DFT (r2SCAN) gives the Sr-Ag-Au compound Sr2AgAu7 (P-4m2, No. 115) a width of hyperbolic range of 0.00 eV and a mean interband ε2 from 800 to 2500 nm of 34.